{"compound": "rhombohedral Li2CaPbCl6", "space_group": "R3, No. 146", "system": "-1.5% uniaxial strain along [0001]", "method": "r2SCAN-L", "theoretical band gap [eV]": 4.4}
{"compound": "orthorhombic ordered GaP0.25As0.25Sb0.5", "space_group": "Amm2, No. 38", "system": "at 1.5 GPa", "method": "sX-LDA", "theoretical band gap [eV]": 0.4}
{"compound": "cubic InF3 (indium trifluoride)", "space_group": "Pm-3m, No. 221", "method": "PBE0", "theoretical band gap [eV]": 6.8, "measured": "InF3 (R-3c): band gap = 8.2 eV"}
{"compound": "WVS2Te2", "space_group": "P-6m2", "system": "spins ferromagnetic", "method": "rev-vdW-DF2", "theoretical band gap [eV]": 0.0}
{"compound": "monoclinic C18H15NO2", "space_group": "P21, No. 4", "method": "SCC-DFTB+LJ (tight binding)", "theoretical band gap [eV]": 3.2}
{"compound": "MnP-type palladium monosilicide", "system": "at 4.5 GPa", "method": "SCAN", "theoretical band gap [eV]": 0.0, "measured": "PdSi (B31, Pnma) at ambient pressure: band gap = 0 eV (a metal, no gap)"}
{"compound": "orthorhombic ordered MgS0.25Se0.75", "space_group": "Amm2, No. 38", "system": "+1.2% biaxial strain in the (001) plane", "method": "r2SCAN", "theoretical band gap [eV]": 3.3}
{"compound": "tetragonal Cu2ZnPbS4", "space_group": "P-42m, No. 111", "method": "HSE06", "theoretical band gap [eV]": 0.0}